Calculated properties

Task: estimate the r2SCAN on r2SCAN+rVV10 geometries result for a surface In atom (bonded to 3 O, and to C of the adsorbate; 0.5 Å below the adsorbate-free surface's top heavy atom) beside reacted ZnMe2 (split into CH3Zn (on O) and CH3 (on In)) on clean surface of InGaZnO₄ in the amorphous phase (surface coverage 0.86 nm⁻²) (remark: one small patch, and a learned potential made the glass; other products may be lower).
Answer: Bader charge on In in the ground state 1.63 e and Q_Bader of In (final state, incl. core-hole charge) 2.05 e

Task: estimate the DFT-r2SCAN result for Al on In's site next to interstitial H in bixbyite In2O3 (Ia-3) (charge +1, on the In site with 6 O at 2.18 Å).
Answer: Bader charge on a single In atom at 2.9 Å from the defect centre 1.92 e, Bader charge on a single O atom at 2.9 Å from the defect centre -1.30 e, Bader charge on a single O atom at 3.0 Å from the defect centre -1.40 e, average Bader charge of 2 In atoms 3.1 Å from the defect center 1.92 e, Bader charge on a single O atom at 3.3 Å from the defect centre -1.28 e and Bader charge on a single In atom at 3.3 Å from the defect centre 1.91 e